First-principles data

Task: estimate the DFT (PBEsol) result for tetragonal TiRhZn in P4mm, #99 (remark: without LO-TO splitting).
Answer: ω_max(Γ) 295 1/cm